Simulation summary

Task: estimate the r2SCAN result for perovskite SrRhO3 in Pnma, No. 62.
Answer: Vzz(Sr) 4.77 ×10²¹ V/m², asymmetry parameter η of the Sr EFG tensor 0.85, magnitude of the Sr quadrupole coupling constant 35.2 MHz, highest nuclear quadrupole resonance frequency of strontium 5.50 MHz, Vzz(Rh) 5.61 ×10²¹ V/m² and asymmetry parameter η of the Rh EFG tensor 0.31

Q: What does r2SCAN give for Sr2Ag6GaAl in C2/m?
A: The Vzz(Sr) is 2.58 ×10²¹ V/m², the asymmetry parameter η of the Sr EFG tensor is 0.27, the magnitude of the Sr quadrupole coupling constant is 19.0 MHz, the highest nuclear quadrupole resonance frequency of strontium is 3.15 MHz, the Vzz(Ga) is 5.75 ×10²¹ V/m² and the asymmetry parameter η of the Ga EFG tensor is 0.23.

Q: What does r2SCAN+rVV10 give for CaNTe in P21/c, No. 14?
A: The Vzz(Ca) is 1.61 ×10²¹ V/m², the asymmetry parameter η of the Ca EFG tensor is 0.02, the magnitude of the Ca quadrupole coupling constant is 1.59 MHz, the highest nuclear quadrupole resonance frequency of calcium is 0.341 MHz, the Vzz(N) is -10.1 ×10²¹ V/m² and the asymmetry parameter η of the N EFG tensor is 0.02.

Q: What does r2SCAN give for HfZrCo2 in P4/mmm, No. 123?
A: The Vzz(Hf) is -0.73 ×10²¹ V/m², the asymmetry parameter η of the Hf EFG tensor is 0.00, the magnitude of the Hf quadrupole coupling constant is 59.2 MHz, the highest nuclear quadrupole resonance frequency of hafnium is 12.7 MHz, the Vzz(Zr) is 0.41 ×10²¹ V/m² and the asymmetry parameter η of the Zr EFG tensor is 0.00.

Task: estimate the r2SCAN result for Hf5In2 in C2/m, No. 12.
Answer: Vzz(In) 9.45 ×10²¹ V/m², asymmetry parameter η of the In EFG tensor 0.97, magnitude of the In quadrupole coupling constant 176 MHz and highest nuclear quadrupole resonance frequency of indium 27.1 MHz

Task: estimate the r2SCAN+U result for K3AcPu2O9 in C2, No. 5.
Answer: Vzz(Ac) -18.3 ×10²¹ V/m² and asymmetry parameter η of the Ac EFG tensor 0.27

Q: What does r2SCAN give for Sr6RhCu in P-31c, No. 163?
A: The Vzz(Cu) is 0.63 ×10²¹ V/m², the asymmetry parameter η of the Cu EFG tensor is 0.00, the magnitude of the Cu quadrupole coupling constant is 3.36 MHz and the highest nuclear quadrupole resonance frequency of copper is 1.68 MHz.

Task: estimate the r2SCAN result for SrAg3In in Cm, No. 8.
Answer: Vzz(Sr) 3.49 ×10²¹ V/m², asymmetry parameter η of the Sr EFG tensor 0.74, magnitude of the Sr quadrupole coupling constant 25.7 MHz, highest nuclear quadrupole resonance frequency of strontium 4.10 MHz, Vzz(In) -8.76 ×10²¹ V/m² and asymmetry parameter η of the In EFG tensor 0.59

Q: What does r2SCAN+rVV10 give for KHfS3 in C2/c, No. 15?
A: The Vzz(K) is -1.28 ×10²¹ V/m², the asymmetry parameter η of the K EFG tensor is 0.76, the magnitude of the K quadrupole coupling constant is 1.87 MHz and the highest nuclear quadrupole resonance frequency of potassium is 1.02 MHz.

Q: What does r2SCAN give for FeCo7Rh2 in P-1, No. 2?
A: The Vzz(Fe) is -1.21 ×10²¹ V/m², the asymmetry parameter η of the Fe EFG tensor is 0.73, the Vzz(Rh) is 0.65 ×10²¹ V/m² and the asymmetry parameter η of the Rh EFG tensor is 0.44.

Task: estimate the r2SCAN result for ZnSn(BO3)2 in R-3, No. 148.
Answer: Vzz(B) 2.78 ×10²¹ V/m², asymmetry parameter η of the B EFG tensor 0.00, magnitude of the B quadrupole coupling constant 2.73 MHz, highest nuclear quadrupole resonance frequency of boron 1.36 MHz, Vzz(O) -8.81 ×10²¹ V/m² and asymmetry parameter η of the O EFG tensor 0.52

Task: estimate the r2SCAN+rVV10 result for C11H10ClNO2S in P-1, No. 2.
Answer: Vzz(N) -7.31 ×10²¹ V/m², asymmetry parameter η of the N EFG tensor 0.57, magnitude of the N quadrupole coupling constant 3.61 MHz, highest nuclear quadrupole resonance frequency of nitrogen 3.22 MHz, Vzz(S) -25.7 ×10²¹ V/m² and asymmetry parameter η of the S EFG tensor 0.82

Q: What does r2SCAN give for BaCu2Sn2 in C2/m, No. 12?
A: The Vzz(Ba) is -6.71 ×10²¹ V/m², the asymmetry parameter η of the Ba EFG tensor is 0.43, the magnitude of the Ba quadrupole coupling constant is 38.3 MHz, the highest nuclear quadrupole resonance frequency of barium is 19.7 MHz, the Vzz(Cu) is 3.44 ×10²¹ V/m² and the asymmetry parameter η of the Cu EFG tensor is 0.22.

Q: What does r2SCAN give for LaRh3Ge2 in P6/mmm, No. 191?
A: The Vzz(Ge) is -8.56 ×10²¹ V/m², the asymmetry parameter η of the Ge EFG tensor is 0.00, the magnitude of the Ge quadrupole coupling constant is 40.6 MHz and the highest nuclear quadrupole resonance frequency of germanium is 6.76 MHz.

Q: What does r2SCAN give for Ag2Pt3Se8 in C2/m?
A: The Vzz(Ag) is -3.17 ×10²¹ V/m² and the asymmetry parameter η of the Ag EFG tensor is 0.03.

Q: What does r2SCAN give for AmGeF7 in P21, No. 4?
A: The Vzz(Ge) is 0.75 ×10²¹ V/m², the asymmetry parameter η of the Ge EFG tensor is 0.85, the magnitude of the Ge quadrupole coupling constant is 3.54 MHz and the highest nuclear quadrupole resonance frequency of germanium is 0.553 MHz.